{"formula": "quartz (SiO2)", "sg": "P3221", "case": "hafnium–copper defect pair (Hf_Si–Cu_i), charge 0, spin 1/2, about C1 symmetry, nucleus: Cu with 2 O at 2.14 to 2.17 Å and 1 Hf at 2.61 Å, part of the defect and with the most spin", "xc": "PBEsol on HSE06 geometries", "remark": "transition-metal guests' couplings missed their lab check; this charge is never the stable one; much of the isotropic part may be the PAW potential's error; the orbital term is left out, and may be large", "A_iso(⁶³Cu) [MHz]": 4410}